{"compound": "bare Cu(111) facet", "system": "reaction CCTBA → CO* + C11H10Co2O5* (dissociative adsorption), surface cell area 0.88 nm²", "method": "transition-state theory on rev-vdW-DF2//r²SCAN+rVV10", "remark": "r2SCAN+rVV10 missed its lab check on barriers", "log₁₀ of the first-order rate constant for reaction from the adsorbed state, in s⁻¹, at 100 °C": 9.9, "log₁₀ of the first-order rate constant for reaction from the adsorbed state, in s⁻¹, at 200 °C": 10.5, "log₁₀ of the first-order rate constant for reaction from the adsorbed state, in s⁻¹, at 300 °C": 10.9, "log₁₀ of the first-order rate constant for reaction from the adsorbed state, in s⁻¹, at 400 °C": 11.2}
{"compound": "single CH4 molecule on a suspended h-BN monolayer with a two-ring decavacancy whose 8 edge atoms are each saturated by a single H", "system": "the two faces of the relaxed defect are inequivalent, one labelled upper", "method": "RPBE-D3(0) on r²SCAN+rVV10 geometries", "remark": "r2SCAN+rVV10 missed its lab check on the few such cases measured; partly strain, at r2SCAN+rVV10's lattice constant", "barrier to pass through the sheet from its deepest physisorption well [eV]": 0.28}
{"compound": "hybrid organosilica glass (SiCOH) with CH2 substituted for one in four bridging oxygens (simulation cell Si32C16O48H32)", "system": "reaction Si-O + CH3OH → Si-OCH3 + H-O of one molecule with one Si-O bond, single 1.63 Å bond picked for low TS energy, attacked Si 4-fold coordinated by O, leaving O 2-fold coordinated by Si, bond angle at that O 134°", "method": "rev-vdW-DF2 on r²SCAN+rVV10 geometries", "remark": "not checked against measurements; the glass is a bond-switching model", "energy of the molecular precursor state relative to the gas-phase molecule plus the empty glass [eV]": -0.45}
{"compound": "monoclinic HfO2", "space_group": "P2_1/c", "system": "Lu_Hf-Sn_Hf pair, q = -1", "method": "r²SCAN", "remark": "such values missed their lab check", "O 1s initial-state CLS (binding-energy scale, perfect-crystal reference) of one atom at a distance of 0.7 Å from the defect centre [eV]": -0.37, "O 1s initial-state CLS (binding-energy scale, perfect-crystal reference) of one atom at a distance of 2.3 Å from the defect centre [eV]": -0.13, "O 1s initial-state CLS (binding-energy scale, perfect-crystal reference) of one atom at a distance of 2.4 Å from the defect centre [eV]": -0.04, "O 1s initial-state CLS (binding-energy scale, perfect-crystal reference) of one atom at a distance of 2.5 Å from the defect centre [eV]": -0.39, "initial-state ΔE_B(O 1s), defective minus perfect crystal, for a single atom 3.0 Å from the defect centre (lower signed value of 2 site types there) [eV]": -0.57, "initial-state ΔE_B(O 1s) w.r.t. perfect crystal (one atom at r = 3.0 Å from defect center, higher-valued of 2 site types at this r) [eV]": -0.31}